DFT results

1. TiF4 adsorbed at the bare (-111) face of monoclinic HfO2, adsorbed as the whole molecule, 0.76 per square nanometre: rev-vdW-DF2//r2SCAN+rVV10 (remark: not checked against measurements) adsorption energy, negative when adsorption is favourable -2.40 eV
2. bare Ru(0001) substrate, ordered monolayer of the phosphonic acid C6H2F5O3P (R-PO(OH)2 → RPO3H* + ½ H2, R = pentafluorophenyl): BEEF-vdW on rev-vdW-DF2 geometries (remark: this kind of calculation missed its lab check) surface density that minimises the energy per adsorbed molecule (2.65, 3.17 and 3.97 compared) 3.97 molecules/nm²
3. Ir [Fm-3m], Al-F pair (Al on Ir's site and F off-centre on a vacant Ir site), 108-site supercell, 1.81 Å apart, on lattice sites 2.72 Å apart, sharing no host neighbours, F beside 2 Ir: r2SCAN (remark: this method missed its lab check on indium's pairs in Cu and Ag; may include binding to the vacancy beside F) binding energy E_b (positive values indicate an attractive interaction) 1.007 eV
4. WF6* → WF5* + F* on Cl-precovered, Si-terminated tetragonal WSi2(112) (6.4 Cl/nm²), slab cell with a surface area of 1.24 nm²: optB88-vdW//rev-vdW-DF2 (remark: the same calculation in rev-vdW-DF2 missed its lab check on clean surfaces' barriers; the surface itself rearranges; the layer has a lower arrangement that the search missed; may include a further rebuilding of the surface) activation energy from the adsorbed reactant 0.56 eV
5. amorphous In-Ga mixed oxide with a molar In-to-Ga ratio of 1:5, O atom (neighbours Ga at 1.92 Å (which has 5 O), Ga at 1.94 Å (5 O), In at 2.11 Å (5 O), Ga at 2.18 Å (5 O); 2.43 Å from the defect) at an O vacancy holding two H (charge 0; as two H on metals; the missing O was bonded to 1 In and 2 Ga; nearest metals Ga at 2.0 Å, In at 2.0 Å, Ga at 2.4 Å, Ga at 3.0 Å and Ga at 3.2 Å): r2SCAN (remark: not checked against measurements; a learned potential made the glass; with the core hole its sign may differ) initial-state O 1s core-level shift (CLS) from the mean O binding energy in the defect-free film -0.28 eV, initial-state O 1s core-level binding energy shift relative to the same atom in the defect-free structure -0.59 eV
6. H-Ge(110) surface with each top Ge atom singly terminated, etch step (*Ge)(*GeH)2GeH + N2O(g) → (*GeH)2GeH-O-*Ge + N2(g) (N2O inserting O into the Ge-Ge back bond), A_cell = 1.36 nm²: r2SCAN+rVV10 (remark: its k-points omit Γ, so the gap may be too wide) E_LUMO − E_vac of the slab (after the step, any gaseous product desorbed) -2.84 eV
7. Si(100)-(2×1), with one Cl on each dimer atom, one impact of a neutral 5 eV H atom, incident along the normal, aimed at a point 0.1 Å from the highest Si atom, on a line that passes 0.75 Å from Cl 1.9 Å above the top and 0.10 Å from Si at the top, slab at 0 K, at the moment of the greatest force on the projectile: PBEsol on r2SCAN geometries (remark: not checked against measurements; one trajectory, not a mean) potential energy U, with U = 0 for the slab at rest and the projectile infinitely far away 3.56 eV
8. C adatom on Rh(211) precovered with 5.6 C atoms per nm², slab cell with a surface area of 1.07 nm²: RPBE//rev-vdW-DF2 (remark: the same calculation in rev-vdW-DF2 missed its lab check on clean surfaces; the layer has a lower arrangement that the search missed) energy of formation from CH4(g) and H2(g) 2.06 eV, change in E_ads with respect to the pristine surface (positive = less strongly bound) 0.72 eV
9. 4H-SiC, nitrogen–vacancy complex (NC–VC), hexagonal and quasi-cubic C sites, net spin 0 μB at charge +3 and 1 μB at charge +2, metastable configuration at charge +2: DD-r2SCAN (remark: the pair isn't bound at some charges; such values missed their lab check) FWHM at 0 K of the luminescence from electron capture by a centre of charge +3 0.37 eV, full width at half maximum of the emission band at 0 K for hole capture at charge +2 0.42 eV
10. GaAs [F-43m], ordered alloy with N on 1 of 8 As sites, neutral Ga8As7N cell of symmetry F-43m, in tension along [111], other stresses relaxed: r2SCAN (remark: the structure may change to another form before the highest stress; on a k-mesh that may miss the band edges) calculated HOMO–LUMO gap under 6.6% tensile strain (zero if the dopant introduces carriers) 0.00 eV, calculated HOMO–LUMO gap under 9.1% tensile strain (zero if the dopant introduces carriers) 0.00 eV, calculated HOMO–LUMO gap under 11.6% tensile strain (zero if the dopant introduces carriers) 0.00 eV, calculated HOMO–LUMO gap under 14.1% tensile strain (zero if the dopant introduces carriers) 0.00 eV, calculated HOMO–LUMO gap under 16.6% tensile strain (zero if the dopant introduces carriers) 0.00 eV, calculated HOMO–LUMO gap under 19.1% tensile strain (zero if the dopant introduces carriers) 0.00 eV
11. amorphous In-Ga-Zn-O (In:Ga:Zn = 3:2:1), O atom (bonded to 1 In and 2 Ga; 2.95 Å from the defect) at interstitial H (charge +1; as a hydroxyl; nearest metals Zn at 2.3 Å, Ga at 2.4 Å, In at 2.6 Å, Ga at 3.0 Å and In at 3.0 Å): LAK on r2SCAN geometries (remark: such values missed their lab check; a learned potential made the glass) ¹⁷O NMR quadrupolar coupling parameter C_Q 4.56 MHz
12. c-In2O3, gallium–molybdenum complex (GaIn–MoIn), charge +1, spin 1, on the In site with 6 O at a mean 2.18 Å and the In site with 6 O at a mean 2.19 Å, about C1 symmetry, nucleus: In with 6 O at 2.16 to 2.27 Å, 3.38 Å from the atom with the most spin: HSE06 (remark: the isotropic part lacks core polarization) smallest-magnitude principal value of the ¹¹⁵In hyperfine tensor 110 MHz, A(¹¹⁵In) principal value (second largest in magnitude) 110 MHz, ¹¹⁵In HFC tensor principal value of greatest magnitude 115 MHz